1. CaPd12 in P6/mmm, Co substituting for Pd (10-fold site), 1 in 36: r²SCAN+rVV10 density of electronic states g(E) within roughly 0.4 eV on either side of the Fermi level 1.238 states/eV per atom, spin polarization around the Fermi energy -13.78 %, maximum site-projected spin moment 2.418 μ_B
2. beta-Mn-type Mo3Al2C, point defect Na(Mo), 1/12 substitution: r²SCAN+D3(BJ)-ATM density of electronic states g(E) within roughly 0.4 eV on either side of the Fermi level 0.499 states/eV per atom
3. Hf4MoC3N2 in R-3m, No. 166, point defect Vac(C)^{0} (next to 6 Hf), 30-atom supercell: DFT-PBEsol density of electronic states g(E) within roughly 0.4 eV on either side of the Fermi level 0.307 states/eV per atom
4. Sc6Cu5Zn in Cmmm: DFT-r2SCAN density of electronic states g(E) within roughly 0.4 eV on either side of the Fermi level 0.697 states/eV per atom
5. Sc3Bi2Se in C2/m, neutral Bi vacancy (site 3 of 3), 36-atom cell: DFT (LDA) density of electronic states g(E) within roughly 0.4 eV on either side of the Fermi level 0.538 states/eV per atom
6. Fe4AlSi3 in P4/mmm, No. 123: DFT-PBEsol density of electronic states g(E) within roughly 0.4 eV on either side of the Fermi level 0.534 states/eV per atom
7. La5Ru2Sn in Fmmm: DFT-PBEsol density of electronic states g(E) within roughly 0.4 eV on either side of the Fermi level 0.895 states/eV per atom
8. Cu4MnTe4 in I-42m: r²SCAN+rVV10 density of electronic states g(E) within roughly 0.4 eV on either side of the Fermi level 0.460 states/eV per atom, spin polarization around the Fermi energy 25.83 %, maximum site-projected spin moment 4.114 μ_B
9. ordered FeS0.5Se0.5 in P4mm, No. 99, point defect Vac(Fe)^{0}, 32-atom supercell: r²SCAN+rVV10 density of electronic states g(E) within roughly 0.4 eV on either side of the Fermi level 0.912 states/eV per atom, spin polarization around the Fermi energy -6.76 %, net spin magnetization integrated over the cell 41.28 μ_B, maximum site-projected spin moment 2.748 μ_B
10. La2HfZrPt2 in Ibam: r²SCAN+SOC density of electronic states g(E) within roughly 0.4 eV on either side of the Fermi level 0.807 states/eV per atom
11. Sc8AgGa2 in C2/m, No. 12: DFT-PBEsol density of electronic states g(E) within roughly 0.4 eV on either side of the Fermi level 1.267 states/eV per atom, Voigt–Reuss–Hill shear modulus 17.81 GPa, E_VRH 49.08 GPa, Poisson's ratio ν_H in the Hill approximation 0.378, v_L (polycrystal) 4.590 km/s, speed of sound (shear waves, polycrystal) 2.032 km/s
12. Sc4AuSeS2 in P2/m, No. 10, point defect Vac(Se)^{0}, 32-atom supercell: DFT-r2SCAN density of electronic states g(E) within roughly 0.4 eV on either side of the Fermi level 0.578 states/eV per atom